OFR2 gives CeRu2As2 (space group I4/mmm) a DOS near E_F (about ±0.2 eV) of 1.079 states/eV per atom, a DOS spin polarization near E_F of 52.61 % and a largest local magnetic moment (spin contribution) of 0.777 μ_B.
HSE06 hybrid DFT gives Co2 N1 Ni1 Pt1 (space group P4/mmm) (external pressure of 10 GPa) a DOS near E_F (about ±0.2 eV) of 0.251 states/eV per atom, a DOS spin polarization near E_F of -45.22 % and a largest local magnetic moment (spin contribution) of 1.972 μ_B.
WC gives Y2C electride (space group R-3m) (+3.38% shear strain between [11-20] and [0001]) a DOS near E_F (about ±0.2 eV) of 0.934 states/eV per atom and a Fermi velocity averaged over the Fermi surface of 2.168 10⁵ m/s.
SCAN predicts that CsCl-type TiRu (under +6.75% shear between [110] and [001]) has a DOS near E_F (about ±0.2 eV) of 0.211 states/eV per atom, a Fermi velocity averaged over the Fermi surface of 7.492 10⁵ m/s, a strain-induced change in total energy of 20.93 meV atom⁻¹ and a σ_shear of 6.931 GPa.
r²SCAN+SOC predicts that Ag1 Al4 Cu1 (space group C2/m) has a DOS near E_F (about ±0.2 eV) of 0.332 states/eV per atom.
r²SCAN+rVV10 gives rock-salt ZrS (space group Fm-3m) a DOS near E_F (about ±0.2 eV) of 0.640 states/eV per atom and a Fermi velocity averaged over the Fermi surface of 7.998 10⁵ m/s.
HISS gives Ge2 Np1 Rh2 (space group I4/mmm) a DOS near E_F (about ±0.2 eV) of 0.300 states/eV per atom, a DOS spin polarization near E_F of 5.39 % and a largest local magnetic moment (spin contribution) of 3.850 μ_B.
GGA-PBEsol gives SrNiO2 (space group Cmcm) (on the lattice of SrZnO2) a DOS near E_F (about ±0.2 eV) of 0.685 states/eV per atom, a DOS spin polarization near E_F of -55.75 % and a largest local magnetic moment (spin contribution) of 1.285 μ_B.
DFT-LDA gives Al1 Co1 Ru1 (space group P3m1) a DOS near E_F (about ±0.2 eV) of 1.014 states/eV per atom, a DOS spin polarization near E_F of -28.82 % and a largest local magnetic moment (spin contribution) of 1.558 μ_B.
GGA-PBEsol gives La3YIn4 (space group P4/mmm) (+1.5% uniaxial strain along [100]) a DOS near E_F (about ±0.2 eV) of 0.559 states/eV per atom, a strain-induced change in total energy of 0.497 meV atom⁻¹ and a uniaxial stress (tension positive) of 0.317 GPa.
HSE06 hybrid DFT gives Au1 Hf1 Zn4 (space group P6/mmm) a DOS near E_F (about ±0.2 eV) of 0.286 states/eV per atom.
GGA-PBEsol gives Co1 Hf6 Se2 (space group P-62m) a DOS near E_F (about ±0.2 eV) of 0.524 states/eV per atom.
optB86b-vdW gives Ag4 Ga3 In1 Sr2 (space group P-4m2) a DOS near E_F (about ±0.2 eV) of 0.485 states/eV per atom.
GGA-PBEsol gives Ag1 Zn1 Zr6 (space group Pm-3) a DOS near E_F (about ±0.2 eV) of 1.114 states/eV per atom.
GGA-PBEsol predicts that Ag2CuSiSTe3 (space group Cm) has a DOS near E_F (about ±0.2 eV) of 0.379 states/eV per atom.
MS2 gives NiAs-type PtSn (space group P63/mmc) (+2.25% biaxial strain in the (11-20) plane) a DOS near E_F (about ±0.2 eV) of 0.391 states/eV per atom and a Fermi velocity averaged over the Fermi surface of 9.155 10⁵ m/s.
DFT-LDA predicts that Ba4RhAu (space group C2/m) has a DOS near E_F (about ±0.2 eV) of 0.411 states/eV per atom.
HSE06 hybrid DFT predicts that Al2 Ni1 Pt2 Ru3 (space group P4/mmm) (under +3.6% shear between [001] and [110]) has a DOS near E_F (about ±0.2 eV) of 0.584 states/eV per atom.
optB88-vdW gives Hf6NO (space group R-3) (at 6 GPa) a DOS near E_F (about ±0.2 eV) of 0.519 states/eV per atom.
GGA-PBEsol gives SrCuO2 (space group Cmmm) a DOS near E_F (about ±0.2 eV) of 0.278 states/eV per atom, a Voigt–Reuss–Hill shear modulus of 45.57 GPa, a polycrystalline Young's modulus (Hill) of 120.6 GPa, a Poisson's ratio (Voigt–Reuss–Hill average) of 0.323, a longitudinal sound speed in the polycrystalline material of 5.467 km/s and a transverse wave speed c_T in a polycrystalline solid of 2.797 km/s.
GGA-PBEsol predicts that In4SeS4 (space group C2/m) has a DOS near E_F (about ±0.2 eV) of 0.253 states/eV per atom.
HSE03 gives theta-TaN (space group P-6m2) (-1.2% biaxial strain in the (10-10) plane) a DOS near E_F (about ±0.2 eV) of 0.023 states/eV per atom, a strain-induced change in total energy of 8.524 meV atom⁻¹ and an average of the two in-plane principal stresses (tension taken as positive) of -10.84 GPa.
r2SCAN meta-GGA predicts that Al1 Ga1 Hf6 N2 (space group Amm2) (uniaxial [001] strain of +0.8%) has a DOS near E_F (about ±0.2 eV) of 0.451 states/eV per atom, a strain-induced change in total energy of 0.578 meV atom⁻¹ and a uniaxial stress (tension positive) of 1.468 GPa.
HSE06 hybrid DFT gives Ti4 W5 (space group P-3m1) (-2% isotropic strain within the (10-10) plane) a DOS near E_F (about ±0.2 eV) of 0.871 states/eV per atom, a strain-induced change in total energy of 13.07 meV atom⁻¹ and an average of the two in-plane principal stresses (tension taken as positive) of -6.684 GPa.